DFT results

When Ta at the Σ3 (112)[1-10] symmetric tilt grain boundary in fcc Cu (substituting for Cu 2.5 Å from the boundary plane, one solute atom per 0.63 nm²) is calculated with DFT-r2SCAN (remark: this method missed its lab check), the impurity segregation energy with respect to the substitutional position in bulk Cu (negative = attractive) is 0.01 eV.
We ran RPBE on interfacial P in the Cu(111)/Ta-TaN(0001) coincidence interface (Ta-terminated TaN, WC structure type) (one solute atom per 0.66 nm², matched at 4:3 surface cells, rotated by 30°, TaN strained by -0.6% and -0.6%) (remark: not checked against measurements; an idealized interface, with no sites tried inside the TaN) and found that its E$_{seg}$,min (from a bulk Cu substitutional site, negative if bound) is -0.76 eV.
When Zr at the coincidence interface of Cu(111) with Ti-terminated TiN(111) (one solute atom per 0.66 nm², matched at 4:3 surface cells, rotated by 30°, TiN strained by -2.4% and -2.4%) is calculated with DFT-r2SCAN (remark: not checked against measurements; an idealized interface, with no sites tried inside the TiN), the E$_{seg}$,min (from a bulk Cu substitutional site, negative if bound) is -0.15 eV.
When interfacial Ag at coincident Cu(111)/w-AlN(000$\bar{1}$) (N-terminated) (substituting on the most compressed Cu site, one solute atom per 0.72 nm², matched at 13:9 surface cells, rotated by 13.9°, AlN strained by -2.2% and -2.2%) is calculated with DFT-r2SCAN (remark: not checked against measurements; an idealized interface, with no sites tried inside the AlN), the impurity segregation energy with respect to the substitutional position in bulk Cu (negative = attractive) is -0.35 eV.